SnInRbBr6 (space group P312, no. 149) by r2SCAN → me* 0.93 m_e
TlMgNaF4 (space group I4mm, no. 107) by PBEsol → me* 0.55 m_e
In3Ga2P4As (space group Imm2) by r2SCAN+rVV10 → me* 0.09 m_e
TiMgO3 (space group C2/m, no. 12) by LDA (remark: doubtful) → me* 1.58 m_e
TlY2RbSe4 (space group P-6m2, no. 187) by r2SCAN → me* 0.72 m_e
CaCsSbBr6 (space group P312, no. 149) by LDA → me* 0.77 m_e
Sn2PbS2Se (space group Cmc2_1, no. 36) by OFR2 → me* 0.31 m_e
Na2FrAsSe4 (space group I-42m, no. 121) by r2SCAN+D3(BJ) → me* 0.76 m_e
Hf2MgCaO6 (space group Imm2, no. 44) by PBEsol → me* 0.59 m_e
NbAlO4 (space group I4_1md, no. 109) by mBJ → me* 3.28 m_e
Nb2TiSrO8 (space group C2/m, no. 12) by HSE12s → me* 1.19 m_e
AgCuAl2S4 (space group I-42m) by HSE06 → me* 0.25 m_e
Ag2HgI4 (space group P-42m) by GFN1-xTB (tight binding) → me* 0.34 m_e
Al3AgAs2Se2 (space group P-4m2, no. 115) by r2SCAN → me* 0.16 m_e
SnSi4C5 (space group I-4, no. 82) by PBEsol (remark: doubtful) → me* 0.31 m_e
SrBaC4 (space group P-1, no. 2) by LDA → me* 0.50 m_e
Rh3IrP4S4 (space group R3, no. 146) by r2SCAN (remark: doubtful) → me* 0.87 m_e
Ti4Ni4In2SbAs (space group I-4) by r2SCAN (remark: doubtful) → me* 0.69 m_e
Hg2Zn3CdS5Se (space group Cm, no. 8) by r2SCAN+rVV10 → me* 0.11 m_e
CdCu2GeS2Se2 (space group Fmm2, no. 42) by MS1 → me* 0.09 m_e
AlZnPS (space group R3m, no. 160) by r2SCAN → me* 0.37 m_e
TaAlBa2O6 (space group Fm-3m, no. 225) by r2SCAN → me* 0.93 m_e
Mg4SSeTe2 (space group P3m1) by PBEsol → me* 0.20 m_e
ZnHgCd4Te6 (space group P3m1, no. 156) by LDA → me* 0.04 m_e
CdGe2Cl6 (space group C2/m) by r2SCAN+rVV10 → me* 0.69 m_e
Al3InAsSb3 (space group R3m, no. 160) by LDA → me* 0.06 m_e
SnHf2SSe5 (space group P3m1, no. 156) by r2SCAN+D3(BJ) → me* 0.44 m_e
MgCd4Hg3Te8 (space group P3m1) by r2SCAN → me* 0.05 m_e
AlInSc5N7 (space group R3m, no. 160) by HSE06 → me* 0.41 m_e
Be2AsP7 (space group P1) by PBEsol (remark: doubtful: the gap is so narrow that the bands may be inverted) → me* 0.59 m_e
TaLa2LiS4O2 (space group P1, no. 1) by r2SCAN+D3(BJ)-ATM → me* 0.95 m_e
RhAgRb2H6 (space group P-3m1, no. 164) by PBEsol → me* 0.74 m_e